First-principles data

AlGaN$_2$(100) [wurtzite (11-20)] grown on CuBSe$_2$(101)
functional: r2SCAN+rVV10 with HSE06 band edges
VBO (AlGaN$_2$ − CuBSe$_2$): -2.08 eV
CBO (AlGaN$_2$ − CuBSe$_2$): -0.04 eV

BaZr0.5Sn0.5O3/SrZrO3 on BaZr0.5Sn0.5O3(001)
functional: a dielectric-dependent hybrid + SOC
remark: this method failed a lab check: barrier for electrons
CBO (SrZrO$_3$ − BaZr$_{0.5}$Sn$_{0.5}$O$_3$): -0.590 eV

tetragonal HfO$_2$(101) with a ZrTe$_2$(0001) overlayer
functional: r2SCAN+rVV10
remark: this method failed a lab check: work of separation
ideal work of separation: 0.31 J m⁻²

largely disordered Tc$_3$Ca/a-ZrO$_2$ gate stack, with 2 interfacial O atoms per nm²
functional: DFT (r2SCAN)
remark: a learned potential made the glass
work function of the separated electrode: 3.148 eV
work of adhesion W$_{ad}$ for rigid separation: 3.558 J m⁻²

V$_2$AlC/GaN(000-1) Schottky contact
functional: r2SCAN with HSE06 band edges
remark: this method failed its lab check
n-type Schottky barrier height: -0.04 eV
p-type Schottky barrier height: 3.20 eV

AlAs(110) with a TaTe$_4$(100) overlayer
functional: r2SCAN+rVV10
remark: this method failed a lab check: work of separation
ideal work of separation: 0.44 J m⁻²

Sm$_2$O$_2$Te(103) with a cubic C(100) overlayer
functional: r2SCAN+rVV10
minimum atom–atom distance between film and substrate: 1.43 angstrom

GdSi/GaSb(001) Schottky contact
functional: DFT (r2SCAN)
specific interface energy γ$_i$: 0.01 J m⁻²

InSe(0001) (P-6m2) with a BaMoO$_3$(100) overlayer
functional: r2SCAN+rVV10
minimum atom–atom distance between film and substrate: 2.64 angstrom
interface dipole: -1.23 eV

Cm B4C(010) on Fm-3m CeO2(111)
functional: r2SCAN+rVV10 with HSE06 band edges
VBO (B$_4$C − CeO$_2$): 1.58 eV
CBO (B$_4$C − CeO$_2$): 1.89 eV

Fm-3m LaSe(100) on P21/c La2SiO5(010)
functional: r2SCAN+rVV10
remark: this method failed a lab check: work of separation
ideal work of separation: 0.93 J m⁻²

a-Hf$_{0.5}$In$_{0.5}$O$_{1.5}$N$_{0.17}$ on top of GaN
functional: r2SCAN with hybrid band edges
remark: a learned potential made the glass; this method failed a lab check: barrier for electrons
conduction band offset (barrier for electrons): -0.337 eV

CoSn$_2$/GaP(110) Schottky contact
functional: r2SCAN with HSE06 band edges
remark: this method failed its lab check
n-type Schottky barrier height: 1.27 eV
p-type Schottky barrier height: 0.97 eV

AlP(100) with a SrBi$_2$Ta$_2$O$_9$(100) overlayer
functional: r2SCAN+rVV10
minimum atom–atom distance between film and substrate: 1.75 angstrom
interface dipole: -0.81 eV

1L-HfSeS/1L-WSeS
functional: r2SCAN+rVV10
binding energy between the layers: 15.51 meV/Å^2
interfacial distance: 3.375 angstrom
interface dipole: 0.007 eV

interface between Ni(111) and NbB(111) (CrB type)
functional: r2SCAN+rVV10
remark: this method failed its lab check
ideal work of separation: 4.67 J m⁻²
W$_{ad}$ (capped at 2γ_metal): 4.67 J m⁻²
wetting angle: 27 °